Calculated properties

According to HSEsol, a substitutional Al impurity at the Ga site (AlGa) in trigonal ordered In₀.₇₅Ga₀.₂₅Te₀.₂₅Se₀.₇₅ (P3m1) (1 in every 4 substituted) has a calculated widest gap near the Fermi level of 0.693 eV and a calculated gap between filled and empty levels of 0.693 eV.